Cr₂As (100) in P4/nmm, 10.5 Å slab | GGA-PBEsol (remark: doubtful) | calculated band gap: 0.0 eV
Pd2Ga2Al in P-3m1, (10-10) surface, 11.0 Å film | r²SCAN | calculated band gap: 0.0 eV